DFT results

| Crystal | Symmetry | Functional | Remark | Result |
|---|---|---|---|---|
| TaIr4Al3 | P4/mmm | DFT (r2SCAN) | - | ε′(633 nm) 5.9; imaginary part of the dielectric function at 633 nm 20 |
| Rh3PtB | C2/m | DFT (r2SCAN) | - | number of electrons in occupied 4d states per Rh atom 8.2; Rh 4d-band center vs. EF (occupied states) -2.94 eV; number of electrons in occupied 5d states per Pt atom 8.9; Pt 5d-band center vs. EF (occupied states) -3.45 eV; number of electrons in occupied 2p states per B atom 2.3; B 2p-band center vs. EF (occupied states) -5.10 eV |
| Mn3Ir | No. 123 | DFT (r2SCAN) | - | density of states at the Fermi level with spin-orbit coupling 0.38 per eV per atom; spin-orbit-corrected cohesive energy E_coh 4.38 eV/atom |
| Y10Sn3Sb3 | P-62m | DFT (r2SCAN) | - | density of electronic states at εF 0.64 per eV per atom |
| Pd3Sn2As | No. 36 | DFT (r2SCAN) | - | bandwidth of hyperbolic dispersion 0.00 eV; mean imaginary part of the interband dielectric function from 800 to 2500 nm 47 |
| WMnIr6 | P4/mmm | DFT (r2SCAN) | - | average Bader volume per W atom 11.7 Å³; average Bader volume per Mn atom 9.2 Å³; average Bader volume per Ir atom 15.5 Å³ |
| PbSmInBr6 | No. 163 | r²SCAN+rVV10 | 4f levels left out | distance to the convex hull 56 meV atom⁻¹; calculated density 4.72 g/cc; SOC-corrected formation energy -1.398 eV/atom |
| Tl2Ac2NpS6 | No. 12 | hybrid DFT (HSE06) | - | calculated E_gap 2.29 eV |
| CdInVCl6 | C2 | r²SCAN+U+rVV10 | - | minimum V–Cl interatomic distance 2.38 Å; minimum Cd–Cl interatomic distance 2.61 Å; minimum In–Cl interatomic distance 3.07 Å |
| Y2ScN3 | No. 71 | DFT (r2SCAN) | - | dE_g/dP -9.4 meV/GPa; calculated band gap volume deformation potential 1.69 eV; calculated derivative of the smallest direct gap with respect to ln V 2.55 eV; bulk modulus of elasticity 180 GPa |
| Ni3Cu | No. 123 | DFT (r2SCAN) | - | ε′(633 nm) -14; imaginary part of the dielectric function at 633 nm 20 |
| dinickel boride (Ni2B) | No. 70 | DFT (r2SCAN) | - | average Bader volume per Ni atom 9.4 Å³; average Bader volume per B atom 6.8 Å³ |